compound	case	theory	remark	passivation reaction energy (negative if exothermic) exchanging atoms with orthorhombic S8 and H2 molecules (Fermi level at mid-gap of Si) [eV]	passivation reaction energy (negative if exothermic) from H2S, releasing 1/2 H2 (Fermi level at mid-gap of Si) [eV]
Si dangling bond (backed by two Si and one O) with added SH near the interface of HfO2/SiO2 on Si(001)	0.5 Å into the Si from interface 4, the lower (001) face of Si against SiO2	HISS	one site in one model; the site was built around H, so may be tight; a lower structure may be missing; its depth differs with its charge; not checked against measurements	-2.25	-1.75